Simulation summary

With hybrid DFT (HSE06), we obtain for In substituting for Ag in AgGa2Se4 (P-42m) (1 in 4) (remark: doubtful: it includes the strain energy of another functional's geometry) a ΔE$_{sub}$ of -2.26 eV.

With DFT (r2SCAN), we obtain for Pb on the vanadium site (Pb$_{V}$) in B-divanadium pentoxide (1 in 8) a ΔE$_{sub}$ of 7.63 eV.

With hybrid DFT (HSE06), we obtain for In substituting for Nb in Nb3Te (Pm-3n) (1 in 24) a ΔE$_{sub}$ of 2.68 eV.

With DFT (r2SCAN), we obtain for Te substituting for Cu (site 1 of 2) in Cu3AsS4 (I-42m) (1 in 12) a ΔE$_{sub}$ of 2.49 eV.

With PET-OMat-S+D3(BJ) (machine-learned potential), we obtain for Cd substituting for Ga (site 4 of 5) in Ga5AlNP5 (Pm) (1 in 10) a ΔE$_{sub}$ of 1.50 eV.

Calculations on Ba substituting for La in LaPd4Al (Cmmm) (1 in 6) with hybrid DFT (HSE06) yield a ΔE$_{sub}$ of 1.25 eV.

With rev-vdW-DF2, we obtain for Bi on the Ge site (Bi$_{Ge}$) (site 1 of 2) in Pd$_2$Ge (P31m, No. 157) (1 in 9) (remark: doubtful: it includes the strain energy of another functional's geometry) a ΔE$_{sub}$ of 2.04 eV.

With DFT (LDA), we obtain for Te on the S site (Te$_{S}$) (6-fold site) in BaMg$_2$S$_3$ (Immm, No. 71) (1 in 27) (remark: doubtful: it includes the strain energy of another functional's geometry) a ΔE$_{sub}$ of 1.59 eV.